First-principles data

[HSE06@PBE] trigonal MgZn5O6 (space group #156), neutral O vacancy (site 2 of 6), 36 atoms per supercell: calculated largest Eg near the Fermi energy = 2.307 eV, calculated highest occupied to lowest unoccupied eigenvalue gap = 2.307 eV
[DFT-LDA] alpha-cristobalite SiO2 (space group P41212), Sb substituting for Si, 1 in 8: calculated largest Eg near the Fermi energy = 3.240 eV, calculated highest occupied to lowest unoccupied eigenvalue gap = 0.567 eV; vs experiment: undoped SiO2 (amorphous, fused silica): band gap 9.0 eV (298 K)
[WC] cubic Hf5SiN8 (space group #216): calculated largest Eg near the Fermi energy = 1.092 eV, calculated highest occupied to lowest unoccupied eigenvalue gap = 1.092 eV
[DFT-LDA] WTe2, In substituting for W in a sheet, 14.3% In: calculated largest Eg near the Fermi energy = 0.243 eV, calculated highest occupied to lowest unoccupied eigenvalue gap = 0.000 eV
[PBE+D3(BJ)] Li6ZnO4 (space group P42/nmc): calculated largest Eg near the Fermi energy = 3.592 eV, calculated highest occupied to lowest unoccupied eigenvalue gap = 3.592 eV
[DFT (PBEsol)] tetragonal Zr2GeSiO8 (space group #82), neutral Zr vacancy (site 2 of 2), 24 atoms per supercell: calculated largest Eg near the Fermi energy = 3.231 eV, calculated highest occupied to lowest unoccupied eigenvalue gap = 0.000 eV
[HSE06@PBE] rock-salt ZnO (space group Fm-3m): calculated largest Eg near the Fermi energy = 2.385 eV, calculated highest occupied to lowest unoccupied eigenvalue gap = 2.385 eV; vs experiment: ZnO (phase not stated): band gap 3.4 eV (bulk, experimental value)
[HSEsol] monoclinic MgCd4ZnSe6 (space group #8), neutral Se vacancy (site 5 of 6), 36 atoms per supercell: calculated largest Eg near the Fermi energy = 2.282 eV, calculated highest occupied to lowest unoccupied eigenvalue gap = 2.282 eV